{"formula": "Ba interstitial in hydrogenated amorphous silicon nitride (a-SiN:H, 20 at.% H)", "case": "charge 0, mean over cells' lowest sites", "xc": "r2SCAN meta-GGA", "remark": "not checked against measurements; the glass is a bond-switching model", "solution energy with respect to elemental bulk Ba [eV]": -2.33, "solution energy relative to a free Ba atom [eV]": -4.34}